Simulation summary

At the optB88-vdW//rev-vdW-DF2 level, Rh(MeCp) adsorbed on Rh(211) precovered with 5.6 O per nm² (1.07 nm² cell) (remark: the same calculation in rev-vdW-DF2 missed its lab check on clean surfaces; the search may have missed a lower arrangement of the layer) shows a formation energy (against Rh(s), CH4(g) and H2(g)) of 4.70 eV.

According to optB88-vdW//rev-vdW-DF2, Ir(cod)Cp adsorbed on Ir(111) precovered with 7.4 O per nm² (1.61 nm² cell, cod: 1,5-cyclooctadiene) (remark: the same calculation in rev-vdW-DF2 missed its lab check on clean surfaces) has a formation energy (against Ir(cod)Cp(g)) of -1.67 eV and a change in adsorption energy from the clean surface (positive if weaker) of -0.38 eV.